Computed values

## uranium aluminum carbide (U2Al3C4) (P63/mmc)
r2SCAN meta-GGA results
remark: the crystal is unstable
negative of the reaction energy with ice: 3.47 eV per molecule

## uranium ruthenium carbide (U2RuC2) (I4/mmm)
r2SCAN meta-GGA results
negative of the reaction energy with ice: 2.88 eV per molecule